Simulation summary

Task: estimate the DFT (PBEsol) result for Ti2TaZrN4 (space group I4/mmm).
Answer: C33 686.1 GPa, C44 133.2 GPa, Poisson's ratio (Hill) 0.251, longitudinal wave velocity of the polycrystalline aggregate 7.986 km s⁻¹, isotropic aggregate VS 4.602 km s⁻¹ and Debye temperature from elastic wave velocities 699.5 K

Task: estimate the rVV10 result for Ti3S4Te2 (space group P3m1).
Answer: C33 46.04 GPa, C44 10.96 GPa and Poisson's ratio (Hill) 0.258

Task: estimate the hybrid DFT (HSE06) result for Ir3Ge (space group I4/mcm).
Answer: C33 538.6 GPa, C44 128.1 GPa, largest normal-mode wavenumber at the simulation cell's Brillouin-zone center 294.3 cm^-1, Poisson's ratio (Hill) 0.312, longitudinal wave velocity of the polycrystalline aggregate 5.147 km s⁻¹ and isotropic aggregate VS 2.688 km s⁻¹

Q: What does hybrid DFT (HSE06) give for SnPbSi (space group P3m1)?
A: The C33 is 85.88 GPa, the C44 is 22.58 GPa, the Poisson's ratio (Hill) is 0.275, the longitudinal wave velocity of the polycrystalline aggregate is 3.545 km s⁻¹, the isotropic aggregate VS is 1.975 km s⁻¹ and the Debye temperature from elastic wave velocities is 207.5 K.